Computed values

Calculations on Zr5Al [Cmmm] with r2SCAN+rVV10 yield an average DOS within approximately ±0.4 eV of the Fermi level of 1.020 states/eV per atom. With PBEsol, we obtain for tetragonal PbMgSSe [P-4m2] a volume of 30.0 A^3/atom.